Simulation summary

| compound | space group | case | functional | remark | (0/−1) thermodynamic transition level above the valence band edge [eV] | (0/−1) thermodynamic transition level below the conduction band edge [eV] |
|---|---|---|---|---|---|---|
| Rb2Sb2Se3S | P1 | N_{Se}, crystallographic site 1a located at 0.8, 0.63, 0.46 | DD-RSH-CAM | further charges may be stable | 1.14 | 1.51 |